Computed values

* hexagonal ruthenium in No. 194, Co diffusing by the vacancy mechanism, substituting for Ru, as a complex with a vacant Ru site: PBEsol on r²SCAN geometries magnetic moment of Co in the lowest-energy state 0.0 Bohr magnetons
* tetragonal dititanium nitride in No. 136, Co diffusing by the vacancy mechanism, substituting for Ti, as a complex with a vacant Ti site: HSE06 on r²SCAN geometries (remark: a hybrid on so coarse a k-mesh is unreliable in a metal) magnetic moment of Co in the lowest-energy state 1.76 Bohr magnetons